DFT results

At the r2SCAN+rVV10 level, ordered Rb$_{0.5}$Na$_{0.5}$Hg$_{2}$ in P6/mmm shows a calculated density of 8.71 g/cm^3, a formation energy ΔE$_{cp}$ relative to the most competing phases of 0 meV per atom, an atomisation energy per atom of 1.09 eV atom⁻¹ and a density of states at the Fermi energy of 0.36 per eV per atom.